DFT results

* Bi<sub>3</sub>O<sub>3</sub>(AsO<sub>4</sub>) (space group R3m, rhombohedral): r²SCAN refractive index for light polarized perpendicular to the c axis 2.190, index of refraction for c-polarized light 2.302
* Bi<sub>3</sub>NbO<sub>7</sub> (space group C222<sub>1</sub>, orthorhombic), n-type conduction: r2SCAN + SOC peak relaxation-time-normalized power factor at 300 K 7.9 ×10¹⁰ W/(m K² s), peak relaxation-time-normalized power factor at 600 K 18 ×10¹⁰ W/(m K² s), peak relaxation-time-normalized power factor at 900 K 24 ×10¹⁰ W/(m K² s)